First-principles data

Crystal & Space group & System & Theory & Result \\
\hline
Mg2SSe & P3m1 & +2% uniaxial strain along [0001], other dimensions held & r²SCAN+D3(BJ) & energy difference ΔE with respect to the unstrained lattice 2.336 meV per atom; uniaxial stress (+ tensile, − compressive) 1.657 GPa \\
hexagonal B₂NAs & P-6m2 & - & rev-vdW-DF2 & average volume per atom 13.4 Å3/atom \\